First-principles data

Ga1 N1 Sr1 in P4/nmm was studied in DFT (r2SCAN), where its Sr 4d PDOS at EF (states/eV/Sr atom) equals 0.079, its Ga 4s PDOS at EF (states/eV/Ga atom) equals 0.048, its Ga 4p PDOS at EF (states/eV/Ga atom) equals 0.17 and its N 2p PDOS at EF (states/eV/N atom) equals 0.19.